| formula | system | functional | remark | Hirshfeld (stockholder) charge of ruthenium in the product [e] |
|---|---|---|---|---|
| vapor-phase oxidative addition (OA) step RuCl4 + CH3CH2I → Ru(C2H5)Cl4I | - | ωB97X-V | spin-contaminated; a species has a lower, rearranged form; a species is a high-lying triplet, not what would really form | 0.56 |
| the gas-phase oxidative addition Ru(Me-amd)2(CO) + SiH2Cl2 → RuH(Me-amd)2(SiHCl2)(CO) | Me-amd: N,N'-dimethylacetamidinate | ωB97X-D3(BJ) | the bond is only partly broken in the product | 0.37 |
| vapor-phase oxidative addition (OA) step RuCl2(CO)2 + H2O → RuH(OH)Cl2(CO)2 | - | ωB97X-D3(BJ) | - | 0.45 |